{"compound": "Rh(MeCp)(chd) adsorbed on Rh(111) precovered with 10.2 H per nm²", "system": "1.57 nm² cell, chd: 1,3-cyclohexadiene", "method": "r2SCAN+rVV10//rev-vdW-DF2", "remark": "the same calculation in rev-vdW-DF2 missed its lab check on clean surfaces; the slab's lower magnetic state isn't used", "adsorption energy (negative if bound) [eV]": -1.61, "change in adsorption energy from the clean surface (positive if weaker) [eV]": 0.12}
{"compound": "adsorbed CH3CH2OH on the ruthenium (0001) surface already bearing 1.9 methylcyclopentadienyl groups per square nanometer", "system": "slab cell with a surface area of 1.59 nm²", "method": "r2SCAN+rVV10//rev-vdW-DF2", "remark": "the same calculation in rev-vdW-DF2 missed its lab check on clean surfaces", "adsorption energy (negative if bound) [eV]": -0.90}
{"compound": "PH3 on the GaN(0001) surface with three F atoms per four top-layer Ga", "system": "molecular adsorbate, areal density 0.95 nm⁻²", "method": "RPBE-D3//r2SCAN+rVV10", "remark": "not checked against measurements; the slab has an unscreened polarization field; a bond of the surface opens", "adsorption energy (negative if bound) [eV]": -1.76}
{"compound": "Hf(CH3)2Cp2 adsorbed on Si-terminated HfSi(210) (axes b < c < a)", "method": "rev-vdW-DF2", "remark": "this method missed its lab check", "adsorption energy (negative if bound) [eV]": -1.28, "formation energy (against Hf(s), CH4(g) and H2(g)) [eV]": 9.67}
{"compound": "CH3CH(CH3)NH2 adsorbed on Al/Cu-terminated θ-CuAl2(101)", "method": "optB88-vdW//rev-vdW-DF2", "remark": "the same calculation in rev-vdW-DF2 missed its lab check", "adsorption energy (negative if bound) [eV]": -1.21, "formation energy (against CH4(g), NH3(g) and H2(g)) [eV]": 0.87}
{"compound": "Al(C2H5)3 adsorbed on Al-terminated Al3Ti(110) precovered with 17.1 Al per nm²", "system": "1.4 nm² cell", "method": "RPBE//rev-vdW-DF2", "remark": "the same calculation in rev-vdW-DF2 missed its lab check on clean surfaces", "adsorption energy (negative if bound) [eV]": 0.20}
{"compound": "Al(2,4-pentanedionato)(CH3)2 adsorbed on the (111) face of Pt", "system": "acac: acetylacetonate", "method": "r2SCAN+rVV10//rev-vdW-DF2", "remark": "the same calculation in rev-vdW-DF2 missed its lab check; a bond is so stretched that an adsorbate may be little more than its pieces; some starts fell apart, so it may be short-lived", "adsorption energy (negative if bound) [eV]": -2.32, "formation energy (against Al(s), CH4(g), H2O(g) and H2(g)) [eV]": 3.05}
{"compound": "SiHCl3 adsorbate on a tetragonal MoSi2(112) slab with Si termination and a pre-existing F adlayer of 14.5 atoms nm⁻²", "system": "slab cell with a surface area of 1.24 nm²", "method": "RPBE//rev-vdW-DF2", "remark": "the same calculation in rev-vdW-DF2 missed its lab check on clean surfaces; the surface itself rearranges; the layer has a lower arrangement that the search missed; may include a further rebuilding of the surface", "adsorption energy (negative if bound) [eV]": 0.34, "change in adsorption energy from the clean surface (positive if weaker) [eV]": 0.12}